[r²SCAN+rVV10] silicon-rich a-SiN:H ([H] = 13 at.%, cell composition Si52N56H16), reaction Si-N + H2O → Si-OH + H-N of one molecule with one Si-N bond, one typical bond, r = 1.71 Å, θ(Si–N–Si) = 105°/117° to it, nearest neighbors of attacked Si: 4 N, of leaving N: 3 Si (remark: the glass is a bond-switching model; other bonds change too; the attacked bond doesn't fully break): ZPVE contribution to the reaction energy ΔEr (w.r.t. the gas-phase reactant and guest-free glass) = 0.15 eV
[r²SCAN+rVV10] otherwise H-covered Ge(001) with a (2×1) reconstruction, reaction Si3H8(g) → Si2H5* + SiH3* (dissociative adsorption) at the two atoms of one dimer (bare Ge and bare Ge), slab model with a 2.56 nm² lateral cell (remark: one fragment hasn't reached its own site; other bonds change too): zero-point energy correction to the reaction energy from the separated reactants to the product = 0.04 eV
[r²SCAN+rVV10] otherwise H-covered Si(001)-2×1 with rebonded SB steps, reaction SiCl2(g) → SiCl2* (addition to dangling bonds; the Si atom bridges the two sites) at two neighbouring rebonded atoms at a step's foot (bare Si and bare Si), 4.73 nm² cell: zero-point energy correction to the reaction energy from the separated reactants to the product = 0.06 eV
[r²SCAN+rVV10] bare wurtzite ZnO(10-10), ligand transfer O* + CCl4 → O-CCl3* + Cl*, which hands Cl to a top Zn atom (originally bonded to 3 O), 1.34 nm² cell (remark: other bonds change too): zero-point energy correction to the reaction energy, from separated reactants to product = 0.04 eV
[r²SCAN+rVV10] clean Si(001)-(2×1) with its surface layer replaced by Ge, reaction Sn (adatom) + Ge (top layer) → Sn (top layer) + Ge (adatom) (an adatom's exchange into the top layer), slab model with a 2.36 nm² lateral cell: zero-point correction to ΔE_rxn = 0.00 eV
[r²SCAN+rVV10] α-quartz SiO2(10-10) with 7.6 vicinal silanols per nm², reaction O-H* + SiMe3(NMe2) → O-SiMe3* + HNMe2 (first ligand exchange), slab model with a 1.31 nm² lateral cell (remark: other bonds change too): ZPE contribution to the overall reaction energy, with reactants and products both at infinite separation = 0.03 eV
[r²SCAN+rVV10] F-terminated Si0.5Ge0.5(100)-(2×1) surface with one F per dimer atom, etch step (*Si)2GeF2 + F(g) → (*Si)GeF3 + *Si• (F• breaking the Ge-Si back bond, from the Ge side; once the site has reacted with 1 F2), initial bond lengths at one Ge site: Ge–F 1.72 and 1.77 Å, Ge–Si 2.39 and 2.40 Å, cell area 1.22 nm² (remark: one random arrangement of the alloy; the path was followed in a higher electronic state): zero-point energy correction to the reaction energy, from separated reactants to product = 0.05 eV
[r²SCAN+rVV10] α-AlF3(01-12) at its sixfold-coordinated site, ligand transfer F* + SiCl4 → Cl* + SiFCl3, which hands Cl to a top Al atom (originally bonded to 6 F; already with 2 Cl in place of as many F), periodic surface cell, 1.92 nm² in area (remark: other bonds change too; the ligand ends on another atom): ZPE(separated products) − ZPE(separated reactants) = 0.01 eV
[r²SCAN+rVV10] fluorinated bixbyite In2O3(111) with 3.4 F/nm², ligand transfer F* + SOCl2 → Cl* + SOFCl, which hands Cl to a top In atom (originally bonded to 3 O and 3 F), periodic surface cell, 1.78 nm² in area (remark: the product has a lower form): ZPE(separated products) − ZPE(separated reactants) = 0.03 eV
[r²SCAN+rVV10] clean Si(001)-(2×1), reaction GeH4(g) → GeH3* + H* (dissociative adsorption; GeH3 goes to the Si atom and H to the As atom) at the two atoms of one dimer (bare Si and bare As), slab model with a 2.36 nm² lateral cell (remark: other bonds change too; the product isn't quite the equation's): zero-point energy correction to the reaction energy from the separated reactants to the product = -0.01 eV
[r²SCAN+rVV10] hydroxylated α-Al2O3(0001), with 15.3 bridging OH per nm², reaction O-H* + O-AlCl2* → (O)2AlCl* + HCl (later ligand exchange; following O-H* + AlCl3 → O-AlCl2* + HCl; the grafted Al is bonded to one O and two OH of the surface), 1.37 nm² cell: zero-point correction to ΔE_rxn, to the separated products = -0.15 eV
[r²SCAN+rVV10] 4H-polytype SiC(11-20) otherwise covered by H, reaction C2H2(g) → C2H2* (addition to dangling bonds; one C atom bonds to each site) at two top atoms that surface each other across a trough (bare Si and bare C), slab model with a 1.07 nm² lateral cell: zero-point energy correction to the reaction energy from the separated reactants to the product = 0.20 eV
[r²SCAN+rVV10] (100) face of MgO with no preadsorbed species, etch step *MgF + HF(g) → *MgF-F + H (on 1 O) (HF splitting its H-F bond; once the site has reacted with 1 HF), simulation box with 1.41 nm² in-plane area (remark: other bonds change too; the product isn't quite the equation's): ZPE correction to the reaction energy (separated reactants → product) = 0.09 eV
[r²SCAN+rVV10] Rh(111) with a terrace Br density of 4.0 per nm², etch step *RhBr2 + *Br → RhBr3(g) (the Rh is an adatom, and takes Br from the terrace), periodic surface cell, 0.99 nm² in area (remark: r2SCAN+rVV10's magnetism here may be an artefact; the open-shell product is less sure): ZPVE correction to the reaction energy to the isolated products = -0.02 eV
[r²SCAN+rVV10] Ti(0001) with a terrace I density of 0.8 per nm², etch step *TiI + *I → TiI2(g) (the Ti is an adatom, and takes I from the terrace), periodic surface cell, 1.19 nm² in area (remark: r2SCAN+rVV10's magnetism here may be an artefact; the open-shell product is less sure): ZPVE correction to the reaction energy to the isolated products = -0.03 eV
[r²SCAN+rVV10] HfO2 in non-crystalline form, reaction Hf-O + H2 → Hf-H + H-O of one molecule with one Hf-O bond, for cleavage of one 2.35 Å bond selected for a low transition-state energy, where the attacked Hf has 6 O neighbors and the departing O has 3 Hf neighbors, with angles of 101° and 139° to the bond at that O (remark: a learned potential made the glass; other bonds change too): ZPVE contribution to the reaction energy ΔEr (w.r.t. the gas-phase reactant and guest-free glass) = 0.26 eV